Calculated properties

r2SCAN+rVV10 predicts that orthorhombic NiV3Sb5 (Fmmm, #69) has a magnetization M of 0.00 μB/atom. r2SCAN+rVV10 predicts that orthorhombic SnGaAgO2 (Pca2_1, #29) has a magnetization M of 0.00 μB/atom. r2SCAN+rVV10 predicts that triclinic LaGeNbSe5 (P-1, #2) (remark: the magnetic order is undecided) has a magnetization M of 0.11 μB/atom. r²SCAN gives monoclinic MnGeSi2N5 (P2_1/m, #11) a magnetization M of 0.00 μB/atom.